{"compound": "VMo₃Ga₂C₂", "space_group": "P3m1", "method": "DFT-r2SCAN", "lattice constant a [Å]": 3.017, "lattice constant c [Å]": 13.04}